Computed values

the CaMgAgGa(110) surface (F-43m) (film thickness 4.9 Å) was studied in PBEsol, where its specific surface energy equals 0.70 J m⁻².
The (100) surface of AgZnPO4 (I-4) (5.1 Å film) was studied in LDA (remark: doubtful: it includes the strain energy of another functional's geometry), where its specific surface energy equals 0.67 J m⁻².
the InGaAl2N4(010) surface (C2/m) (film thickness 4.5 Å) was studied in LDA (remark: doubtful: it includes the strain energy of another functional's geometry), where its specific surface energy equals 2.61 J m⁻².
the CoNiSi(001) surface (Pnma) (film thickness 3.5 Å) was studied in PBEsol, where its specific surface energy equals 2.48 J m⁻².
The (110) surface of Co2CuAl2 (I4/mmm) (8.0 Å film) was studied in MACE-MPA-0 (machine-learned potential), where its specific surface energy equals 1.56 J m⁻².
The (10-10) surface of ScAgTe2 (P-3m1) (10.8 Å film) was studied in SOGGA (remark: doubtful: it includes the strain energy of another functional's geometry), where its specific surface energy equals 0.54 J m⁻².
The (110) surface of Nb2IrPd (P4/mmm) (6.0 Å film) was studied in PBEsol, where its specific surface energy equals 2.58 J m⁻².
The (110) surface of Sc5ZrAu4 (P4/mmm) (4.7 Å film) was studied in HSE06 (remark: doubtful: it includes the strain energy of another functional's geometry), where its specific surface energy equals 1.18 J m⁻².
the Y4Au3Zn(110) surface (P4/mmm) (film thickness 10.1 Å) was studied in PBEsol, where its specific surface energy equals 1.13 J m⁻².
Within HSE06, the InGaTe(11-20) surface (P3m1) (film thickness 6.2 Å) (remark: doubtful: it includes the strain energy of another functional's geometry) is found to have a specific surface energy of 0.20 J m⁻².
the Ba3Sr2Pt(010) surface (Immm) (film thickness 12.3 Å) was studied in PBEsol, where its specific surface energy equals 0.37 J m⁻².
The (010) surface of CdGe2O5 (P-1) (9.9 Å film) was studied in PBEsol, where its specific surface energy equals 1.20 J m⁻².